DFT results

## GeMn2Ti in Fm-3m, #225
r2SCAN results
absorption cross section per particle volume (C_abs/V) for a small sphere immersed in water, 400 to 700 nm: 15 μm²/μm³
absorption cross section per particle volume (C_abs/V) for a small sphere immersed in water, 700 to 1350 nm: 5.4 μm²/μm³